Computed values

At the transition-state theory on r2SCAN+rVV10 (no better than guessing on published processes) level, the initial uptake of Ge2H6 with no inhibitor on Ge(100)-(2×1), with one H on each dimer atom versus amorphous SiO2 with 4.1 OH per nm² (precursor at 10 Pa) (remark: this method missed its lab check on sticking probabilities; first steps on ideal surfaces, not a film's selectivity; one patch of a glass that a learned potential made; the slab has a lower form; this approach missed its lab check on selectivity; uptake on H-terminated Ge may be too low) shows a log10 of the ratio of the uptake rate on H-terminated Ge to that on SiO2 at 400 °C of -0.9, a log10 of the ratio of the uptake rate on H-terminated Ge to that on SiO2 at 500 °C of -0.7 and a log10 of the ratio of the uptake rate on H-terminated Ge to that on SiO2 at 600 °C of -0.6.